Simulation summary

Crystal	Symmetry	Case	Theory	Remark	ΔE_sub [eV]
Ta2Se	P4/nmm	substitutional Fe impurity at the Ta site (Fe_Ta) (14-fold site), 1/16 substitution	PET-OMat-S (machine-learned potential)	doubtful: it includes the strain energy of another functional's geometry	1.13
SbSe	P-3m1	substitutional S impurity at the Se site (S_Se) (site 3 of 3), 1/24 substitution	rVV10	-	-0.16
VIn2AlO6	R3	substitutional Co impurity at the vanadium site (Co_V), 1/4 substitution	HSE06	doubtful: it includes the strain energy of another functional's geometry	3.92
Pb6S2Se3Te	Pm	substitutional Ge impurity at the Pb site (Ge_Pb) (site 5 of 6), 1/12 substitution	vdW-DF-C09	doubtful: it includes the strain energy of another functional's geometry	1.00
TaTe4	C2/c	substitutional Ga impurity at the Ta site (Ga_Ta), 1/6 substitution	PET-OMat-S (machine-learned potential)	-	1.83
Mg2ZnO3	I4/mmm	substitutional P impurity at the O site (P_O) (next to 2 Mg and 4 Zn), 1/15 substitution	AM05	doubtful: it includes the strain energy of another functional's geometry	7.03
TiBi4	C2/c	substitutional Hf impurity at the Ti site (Hf_Ti), 1/6 substitution	r²SCAN	doubtful: it includes the strain energy of another functional's geometry	0.18
Ti2Pd3Ag	P4mm	substitutional Pt impurity at the Ag site (Pt_Ag), 1/4 substitution	rSCAN	doubtful: it includes the strain energy of another functional's geometry	-1.54
Ba2MgAl3Ge4	C222	substitutional Pb impurity at the Al site (Pb_Al) (5-fold site), 1/9 substitution	PBEsol	-	0.85
Hf4ZrS8Te2	P3m1	substitutional Se impurity at the S site (Se_S) (site 2 of 8), 1/24 substitution	rVV10	-	0.61
ZrTe3	P21/m	Se substituting for Te (site 3 of 3), 1 in 24	LDA	-	-0.19
LaP2	Cc	substitutional Ba impurity at the La site (Ba_La) (site 3 of 4), 1/8 substitution	HSE06	doubtful: it includes the strain energy of another functional's geometry	2.35